Crystal, Space group, Theory, Remark, Volume per atom [Å³/atom]
triclinic Pd2CoNiSb8, "P-1, #2", r2SCAN, -, 22
monoclinic Sn2Pb3HgSe6, "C2/m, #12", PET-MAD-S 1.6 (machine-learned potential), -, 28
Cs2PbZn2S4, C2/m, r2SCAN, -, 28
tetragonal La3CoBi, "I4/mcm, #140", MACE-MPA-0 (machine-learned potential), doubtful, 30
cubic Sc4C3, "I-43d, #220", PET-OMat-S (machine-learned potential), -, 14
monoclinic Rb3LuSc2Po6, "C2/m, #12", r2SCAN+D3(BJ)-ATM+SOC, -, 37
TaNb3O8, Immm, MACE-MPA-0 (machine-learned potential), -, 12
orthorhombic Ba2MgAsSb, "Cmc21, #36", PBEsol, -, 34
Rh3Si, I4/mcm, MACE-MPA-0 (machine-learned potential), -, 14
monoclinic Al5PSb3As, "Cm, #8", WC, -, 26
orthorhombic AgHS, "Ama2, #40", HSE06, doubtful: it relaxed to a cell whose proportions differ from the given one's by over 8%, 19
tetragonal KAu2AsO4, "I-42m, #121", PBEsol, -, 15